Simulation summary

With MACE-MPA-0 (machine-learned potential), we obtain for a neutral O interstitial in rock-salt ZrN [Fm-3m] (32-atom cell, Zr-rich) an E_form of -0.27 eV.
With MACE-MPA-0 (machine-learned potential), we obtain for a neutral carbon-site vacancy (next to 4 Ge) in GeSiC2 [P3m1, #156] (in-plane strain: -1% biaxial, plane: (0001), cell size: 32 atoms, μ_i = μ_i(pure element)) an E_form of 1.09 eV.
With PBE, we obtain for a neutral Ga-on-In antisite (site 2 of 2) in In3GaP2As2 [Amm2] (32-atom cell, from the pure elements) (remark: doubtful: it includes the strain energy of another functional's geometry) an E_form of -0.45 eV.
With LAK, we obtain for a neutral Al interstitial in Al3As2Sb [I-4m2] (30-atom cell, from the pure elements) (remark: doubtful: it includes the strain energy of another functional's geometry) an E_form of 3.71 eV.
With LDA, we obtain for the neutral lithium interstitial in rutile SnO2 (Sn-rich environment, 24 atoms per supercell) (remark: doubtful: it includes the strain energy of another functional's geometry) an E_form of -1.61 eV.
Calculations on a neutral Cu-on-Sb antisite in Cu2Sb [P4/nmm] (24-atom cell, Sb-rich) with PBE yield an E_form of 0.89 eV.
Calculations on the neutral oxygen interstitial in Ge5SiN8 [I-4, #82] (28-atom host supercell, chemical potentials taken from the elemental phases) with PBEsol yield an E_form of 0.99 eV.
Calculations on a neutral Sr interstitial in SrMg2As2 [P-3m1] (under -3% of biaxial strain in the (0001) plane (on the ordered crystal's own axes), 30-atom cell, from the pure elements) with PBE yield an E_form of 3.23 eV.
With PBE, we obtain for a neutral Al vacancy in Ga3AlPAs3 [Amm2] (32-atom cell, from the pure elements) an E_form of 3.48 eV.
With MACE-MPA-0 (machine-learned potential), we obtain for a neutral oxygen-site vacancy (site 4 of 4) in Mg5Cd2O7 [C2/m, #12] (42-atom host supercell, chemical potentials taken from the elemental phases) an E_form of 4.60 eV.
With SevenNet-l3i5+D3(BJ) (machine-learned potential), we obtain for the neutral hydrogen interstitial in Ag5O6I [R-3c, #167] (24-atom host supercell, chemical potentials taken from the elemental phases) an E_form of -0.19 eV.
With PBE, we obtain for a neutral cadmium-site vacancy in Cd3Zn3TeS2Se3 [P31m, #157] (36-atom host supercell, chemical potentials taken from the elemental phases) an E_form of 3.03 eV.
Calculations on a neutral oxygen-site vacancy in TiGeO4 [I41/a, #88] (24-atom host supercell, chemical potentials taken from the elemental phases) with SevenNet-0+D3(BJ) (machine-learned potential) yield an E_form of 3.61 eV.
With LDA, we obtain for a neutral nitrogen-site vacancy (next to 2 Hf and 4 Ti) in HfTiN [Cmmm, #65] (24-atom host supercell, chemical potentials taken from the elemental phases) (remark: doubtful: it includes the strain energy of another functional's geometry) an E_form of 5.51 eV.
With SevenNet-l3i5 (machine-learned potential), we obtain for a neutral sulfur-site vacancy in rhombohedral NiS (Ni-rich environment, 30 atoms per supercell) an E_form of 0.36 eV.
Calculations on the neutral oxygen interstitial in SnSi2Ge3 [P3m1, #156] (24-atom host supercell, chemical potentials taken from the elemental phases) with r2SCAN (remark: doubtful: it includes the strain energy of another functional's geometry) yield an E_form of -2.31 eV.
Calculations on a neutral S-on-Hg antisite (site 2 of 2) in Cd3Hg2S5 [R3m] (30-atom cell, from the pure elements) with PBE+D3 (remark: doubtful: it includes the strain energy of another functional's geometry) yield an E_form of 2.02 eV.
With PBE+D3(BJ), we obtain for a neutral carbon interstitial in 15R-SiC [R3m, #160] (C-rich environment, 40 atoms per supercell) (remark: doubtful: it includes the strain energy of another functional's geometry) an E_form of 6.45 eV.
With PBE, we obtain for the neutral hydrogen interstitial in rutile GeO2 (Ge-rich environment, 24 atoms per supercell) an E_form of 1.15 eV.
With PBE, we obtain for a neutral selenium-on-sulfur antisite defect (site 5 of 5) in Mg3Zn3S5Se [P3m1, #156] (36-atom host supercell, chemical potentials taken from the elemental phases) an E_form of 0.19 eV.
With PBEsol, we obtain for a neutral germanium-on-silicon antisite defect (site 1 of 2) in GeSi5N8 [I-4, #82] (56-atom host supercell, chemical potentials taken from the elemental phases) an E_form of 2.46 eV.
Calculations on a neutral titanium-on-tin antisite defect (next to 6 S) in TiSnS3Se [P3m1, #156] (36-atom host supercell, chemical potentials taken from the elemental phases) with PET-OMat-S+D3(BJ) (machine-learned potential) yield an E_form of -2.08 eV.
With PBE, we obtain for a neutral nitrogen interstitial in GaN [P63mc, #186] ((0001) biaxial strain ε = +3.6%, 36-atom cell, N-rich limit) an E_form of 3.67 eV.
With PBE, we obtain for a neutral tin-on-germanium antisite defect (6-fold site) in SnGe2SeTe2 [P3m1, #156] (24-atom host supercell, chemical potentials taken from the elemental phases) (remark: doubtful) an E_form of -0.28 eV.